Calculated properties

## BaPbS2 (space group C2/c, No. 15)
HSE results
calculated band gap: 2.29 eV

## ZnHfO3 (space group R-3, No. 148)
G0W0 with spin-orbit coupling results
calculated band gap: 6.14 eV

## Zn3Ge7P6 (space group I-43m, No. 217)
HSE results
calculated band gap: 0.93 eV

## Li2Ag4Ca3Mg3F18 (space group P4/mmm, No. 123)
r2SCAN+rVV10 results
calculated band gap: 2.69 eV